Computed values

monoclinic Ni4Y3Zn7 (space group C2/m, no. 12) was studied in DFT-r2SCAN, where its mean Bader charge (Y) equals 1.67 e, its mean Bader charge (Ni) equals -0.79 e and its mean Bader charge (Zn) equals -0.26 e.

hexagonal Cs3I9Mo2 (space group P6_3/mmc, no. 194) was studied in r2SCAN+U+rVV10, where its mean Bader charge (Cs) equals 0.84 e, its mean Bader charge (Mo) equals 1.23 e and its mean Bader charge (I) equals -0.55 e.

trigonal Ga5La3O14Pt (space group P321, no. 150) was studied in DFT-r2SCAN, where its mean Bader charge (La) equals 2.25 e, its mean Bader charge (Pt) equals 1.63 e, its mean Bader charge (Ga) equals 1.91 e and its mean Bader charge (O) equals -1.28 e.

orthorhombic Al3Ba2Ge (space group Pmm2, no. 25) was studied in DFT-r2SCAN, where its mean Bader charge (Ba) equals 1.21 e, its mean Bader charge (Al) equals -0.11 e and its mean Bader charge (Ge) equals -2.09 e.

monoclinic CeLiSe4Sr2 (space group P2/m, no. 10) was studied in r2SCAN+rVV10, where its mean Bader charge (Li) equals 0.92 e, its mean Bader charge (Sr) equals 1.49 e, its mean Bader charge (Ce) equals 1.81 e and its mean Bader charge (Se) equals -1.43 e.

Within DFT-r2SCAN, Pd9In2Bi (space group P4/mmm) is found to have a mean Bader charge (Pd) of -0.27 e, a mean Bader charge (In) of 0.85 e and a mean Bader charge (Bi) of 0.72 e.

Within DFT-r2SCAN, tetragonal As4Cu3La2Rh (space group P-4m2, no. 115) is found to have a mean Bader charge (La) of 1.59 e, a mean Bader charge (Rh) of -0.56 e, a mean Bader charge (Cu) of 0.05 e and a mean Bader charge (As) of -0.69 e.

Within r2SCAN+rVV10, triclinic C27H20Br2O3 (space group P1, no. 1) is found to have a mean Bader charge (C) of 0.09 e, a mean Bader charge (H) of 0.07 e, a mean Bader charge (O) of -1.19 e and a mean Bader charge (Br) of -0.11 e.

hexagonal Ca2Ni12Si7 (space group P-6, no. 174) was studied in DFT-r2SCAN, where its mean Bader charge (Ca) equals 1.35 e, its mean Bader charge (Ni) equals -0.37 e and its mean Bader charge (Si) equals 0.25 e.

Within DFT-r2SCAN, rhombohedral CuMg4Rh2 (space group R-3m, no. 166) is found to have a mean Bader charge (Mg) of 1.51 e, a mean Bader charge (Rh) of -2.67 e and a mean Bader charge (Cu) of -0.71 e.

Within r2SCAN+rVV10, monoclinic BrISe2 (space group C2/c, no. 15) is found to have a mean Bader charge (Se) of 0.06 e, a mean Bader charge (I) of 0.05 e and a mean Bader charge (Br) of -0.17 e.

Within DFT-r2SCAN, orthorhombic AsCa2Pt2 (space group Immm, no. 71) is found to have a mean Bader charge (Ca) of 1.41 e, a mean Bader charge (Pt) of -1.11 e and a mean Bader charge (As) of -0.61 e.

Within DFT-r2SCAN, K4BaH6 (space group Cmcm) is found to have a mean Bader charge (K) of 0.78 e, a mean Bader charge (Ba) of 1.45 e and a mean Bader charge (H) of -0.76 e.

Within r2SCAN+rVV10, AgGaI3Br (space group P1) is found to have a mean Bader charge (Ag) of 0.37 e, a mean Bader charge (Ga) of 1.13 e, a mean Bader charge (I) of -0.33 e and a mean Bader charge (Br) of -0.50 e.

Within DFT-r2SCAN, Ga7Sn (space group I4/mmm) is found to have a mean Bader charge (Ga) of -0.01 e and a mean Bader charge (Sn) of 0.07 e.

monoclinic Bi2CaO4 (space group C2/c, no. 15) was studied in DFT-r2SCAN, where its mean Bader charge (Ca) equals 1.62 e, its mean Bader charge (Bi) equals 1.77 e and its mean Bader charge (O) equals -1.29 e.